Simulation summary

At the PBEsol+U level, TiTaO4 (Cmmm) (remark: without LO-TO splitting) shows a highest optical phonon frequency at Γ of 793 1/cm.
According to r²SCAN+rVV10, C3H3CsN2O3S (P21/c) (remark: without LO-TO splitting) has a highest optical phonon frequency at Γ of 3316 1/cm.